DFT-r2SCAN gives a neutral O vacancy in AlAsO4 (Cmmm) a change of the net moment by a vacancy of 0.00 μB.

r2SCAN+rVV10 predicts that a neutral sulfur vacancy (V_S) in CoSn2TaS8 (Pm, no. 6) has a change of the net moment by a vacancy of 1 μB.

r2SCAN+rVV10 predicts that a neutral sulfur vacancy (V_S) in Ba2HfS4 (I4/mmm, no. 139) has a change of the net moment by a vacancy of 0.00 μB.

r2SCAN+U predicts that a neutral oxygen vacancy (V_O) in KY2MnO5 (Immm, no. 71) has a change of the net moment by a vacancy of 0.00 μB.

DFT-r2SCAN predicts that a neutral aluminum vacancy (V_Al) in olivine-type BeAl2O4 has a change of the net moment by a vacancy of 3 μB.

r2SCAN+U gives a neutral oxygen vacancy (Vac_O) in CrVO5 (Cm, no. 8) a change of the net moment by a vacancy of 2 μB.

DFT-r2SCAN predicts that a neutral Zn vacancy in Pt3Cu2Zn (Cmmm) has a change of the net moment by a vacancy of 0.00 μB.

r2SCAN+rVV10 predicts that a neutral cadmium vacancy (V_Cd) in CdAlBSe4 (I-4, no. 82) has a change of the net moment by a vacancy of 2 μB.

r2SCAN+U gives a neutral oxygen vacancy (V_O) in gillespite-type CaCrSi4O10 a change of the net moment by a vacancy of 0.00 μB.

r2SCAN+rVV10 predicts that a neutral cadmium vacancy (V_Cd) in CdBeSiSe4 (I-4, no. 82) has a change of the net moment by a vacancy of 2 μB.

DFT-r2SCAN predicts that a neutral B vacancy in LiAl3B2O8 (Pmc21) has a change of the net moment by a vacancy of 1 μB.

DFT-r2SCAN gives a neutral Si vacancy in reidite (ZrSiO4) (I41/a) a change of the net moment by a vacancy of 0.00 μB.